[one-shot HSE06 on r2SCAN+rVV10 orbitals and geometries] suspended 3-cation-layer-thick membrane cut parallel to the (110) plane of polar orthorhombic HfO₂ (Pmn2_1), Miller indices referred to a 3.4 × 5.1 × 3.8 Å cell, clean surface (remark: this method missed its lab check; the k-mesh can miss a band edge): ionisation energy I from bulk Ev (mean of top and bottom faces) = 7.90 eV